orthorhombic Zn$_4$YCa$_2$Si$_4$ (No. 71) | DFT-r2SCAN | average interband dielectric loss factor ε″ over the 800–2500 nm band: 14
tetragonal AgCo$_2$Ti$_2$ (No. 127) | DFT-r2SCAN | average interband dielectric loss factor ε″ over the 800–2500 nm band: 43
hexagonal Pd$_3$Mg$_2$Y$_3$ (No. 193) | DFT-r2SCAN | average interband dielectric loss factor ε″ over the 800–2500 nm band: 47
hexagonal CuTi$_4$C$_2$S (No. 187) | DFT-r2SCAN | average interband dielectric loss factor ε″ over the 800–2500 nm band: 36